1. InP (F-43m), ordered alloy with N on 1 of 8 P sites, neutral In8P7N cell of symmetry F-43m, in shear on (111) along [11-2], other stresses relaxed: RPBE true stress in shear at 1.4% strain 0.34 GPa, true stress in shear at 3.5% strain 0.80 GPa, true stress in shear at 7% strain 1.52 GPa, true stress in shear at 10.5% strain 2.13 GPa, true stress in shear at 14% strain 2.64 GPa, true stress in shear at 17.5% strain 3.07 GPa
2. ZrS2 (P-3m1), 1T, (0001)[2-1-10] shear deformation, relaxed-stress conditions for all other components: rev-vdW-DF2 (remark: the indices depend on the axes' setting, which may be turned 180° about c from the usual one) true stress in shear at 1.4% strain 0.14 GPa, true stress in shear at 3.5% strain 0.33 GPa, true stress in shear at 7% strain 0.54 GPa, true stress in shear at 8.8% strain 0.56 GPa, true stress in shear at 10.5% strain 0.55 GPa, true stress in shear at 14% strain 0.45 GPa
3. Co (P63/mmc), sheared along [11-2-3] on (11-22), cell otherwise free to relax: DFT-PBEsol true stress in shear at 1.4% strain 1.98 GPa, true stress in shear at 3.5% strain 4.86 GPa, true stress in shear at 7% strain 9.03 GPa, true stress in shear at 8.8% strain 10.5 GPa, true stress in shear at 10.5% strain 11.4 GPa, true stress in shear at 11.2% strain 11.4 GPa
4. TaSi2 (P6222), C40 structure, (0001)[-12-10] shear, all other stress components relaxed: DFT-PBEsol true stress in shear at 19.2% strain 20.9 GPa, true stress in shear at 21% strain 20.8 GPa, true stress in shear at 24.5% strain 7.60 GPa
5. NiSi2 (Fm-3m), cubic fluorite, shear plane (001), shear direction [110], all other σ_ij = 0: DFT-r2SCAN (remark: past the peak, where the crystal may have given way; past the first instability in r2SCAN) true stress in shear at 40.2% strain 11.6 GPa
6. ZrC (Fm-3m), in shear on (111) along [11-2], other stresses relaxed: DFT-r2SCAN (remark: past the first instability in r2SCAN) true stress in shear at 38.5% strain 49.0 GPa, true stress in shear at 42% strain 49.8 GPa, true stress in shear at 45.5% strain 49.9 GPa, true stress in shear at 49% strain 49.0 GPa, true stress in shear at 52.5% strain 47.1 GPa
7. Nb (Im-3m), in shear on (112) along [11-1], other stresses relaxed: DFT-r2SCAN true stress in shear at 1.4% strain 0.39 GPa, true stress in shear at 3.5% strain 1.11 GPa
8. ZnTe (F-43m), sheared along [11-2] on (111), cell otherwise free to relax: DFT-PBEsol true stress in shear at 1.4% strain 0.26 GPa, true stress in shear at 3.5% strain 0.63 GPa, true stress in shear at 7% strain 1.17 GPa, true stress in shear at 10.5% strain 1.64 GPa, true stress in shear at 14% strain 2.02 GPa, true stress in shear at 17.5% strain 2.33 GPa
9. NiAl (Pm-3m), in shear on (110) along [1-10], other stresses relaxed: DFT-r2SCAN true stress in shear at 21% strain 6.57 GPa, true stress in shear at 24.5% strain 7.55 GPa, true stress in shear at 28% strain 8.49 GPa, true stress in shear at 31.5% strain 9.70 GPa, true stress in shear at 35% strain 11.3 GPa, true stress in shear at 38.5% strain 13.5 GPa
10. VAl3 (I4/mmm), D022 structure, in shear on (001) along [010], other stresses relaxed: RPBE true stress in shear at 21% strain 15.1 GPa
11. IrSi (Pnma), MnP-type, b < a < c, (100)[010] shear, all other stress components relaxed: DFT-PBEsol true stress in shear at 21% strain 11.2 GPa, true stress in shear at 24.5% strain 11.2 GPa, true stress in shear at 28% strain 9.90 GPa
12. GaAs (F-43m), ordered alloy formed by replacing 1 out of every 8 As atoms with P, F-43m Ga8As7P cell, zero net charge, (111)[11-2] shear deformation with all other strains free to relax: DFT-PBEsol true stress in shear at 21% strain 4.88 GPa, true stress in shear at 24.5% strain 5.10 GPa, true stress in shear at 28% strain 5.15 GPa, true stress in shear at 31.5% strain 5.03 GPa
13. In2O3 (Ia-3), bixbyite-type, (011)[100] shear, remaining stresses relaxed: DFT-r2SCAN true stress in shear at 21% strain 12.2 GPa, true stress in shear at 22.8% strain 12.8 GPa, true stress in shear at 24.5% strain 13.1 GPa, true stress in shear at 28% strain 12.7 GPa
14. NbN (Fm-3m), sheared along [001] on (110), cell otherwise free to relax: DFT-PBEsol (remark: in r2SCAN the structure is unstable, or nearly so, even before it's strained) true stress in shear at 1.4% strain 0.98 GPa, true stress in shear at 3.5% strain 2.66 GPa, true stress in shear at 7% strain 6.00 GPa, true stress in shear at 10.5% strain 8.75 GPa, true stress in shear at 14% strain 10.8 GPa, true stress in shear at 15.8% strain 11.2 GPa
15. Mo5Si3 (I4/mcm), W5Si3-type structure, in shear on (110) along [001], other stresses relaxed: DFT-PBEsol true stress in shear at 1.4% strain 1.59 GPa, true stress in shear at 3.5% strain 3.93 GPa, true stress in shear at 7% strain 7.65 GPa, true stress in shear at 10.5% strain 11.0 GPa, true stress in shear at 14% strain 13.8 GPa, true stress in shear at 17.5% strain 15.9 GPa
16. ZrSi2 (Cmcm), C49 structure, axes c < a < b, in shear on (100) along [001], other stresses relaxed: RPBE true stress in shear at 1.4% strain 1.64 GPa, true stress in shear at 3.5% strain 4.05 GPa, true stress in shear at 7% strain 7.84 GPa, true stress in shear at 10.5% strain 11.1 GPa